Crystal & Space group & Case & Functional & Remark & Result \\
\hline
LiAsSe$_{2}$ & Cc, no. 9 & - & PBE & doubtful & electron effective mass m* 0.31 m0 \\
lutetium oxyselenide (Lu$_{2}$O$_{2}$Se) & P$\bar{3}$m1, no. 164 & - & PBEsol & - & minimum optical phonon frequency ω$_{min}$ at the Γ point (imaginary modes negative) 104.5 cm⁻¹; mean electronic dielectric constant ε$_{∞}$ 5.635 \\
CaFe2Ga6Al3 & P6/mmm & - & PBE & - & E$_{f}$ -0.27 eV per atom \\
MnCoNi$_{2}$ & Pmmm, no. 47 & uniaxially strained by +0.75% along [010] & PBE & - & calculated bandgap 0.00 eV \\